crystal & case & method & remark & O-O bond length [Å] & highest harmonic wavenumber of the defect's atoms, with the host held [cm-1] & mean Bader charge of that O [e] \\
\hline
single O$_2$ molecule in an interstitial position in amorphous InGaZnO$_4$ cooled from the melt at 270 K/ps & charge 0, as a triplet O2 molecule, with O bonded to no metal, and O bonded to no metal & r2SCAN & a learned potential made the glass & 1.213 & 1521 & -0.06 \\